compound & symmetry & system & functional & result \\
\hline
C6H5NO7PbS & P-1 & holes & HSE06 + SOC & (PF/τ)_max (900 K) 15 ×10¹⁰ W/(m K² s) \\
HgGaCl4 & P-1 & - & r2SCAN+rVV10 & principal EFG component V$_{zz}$ at the Hg site -41.4 ×10²¹ V/m²; EFG asymmetry parameter η at the Hg site 0.25; abs(C$_{Q}$) for Hg 387 MHz; highest pure quadrupole resonance frequency of mercury 196 MHz \\